Calculated properties

crystal; symmetry; case; method; substitution energy [eV]
hexagonal titanium gold indium carbide Ti4AuInC2; P-6m2; aluminum replacing indium (AlIn), site fraction 1/4; GGA-PBEsol; -0.04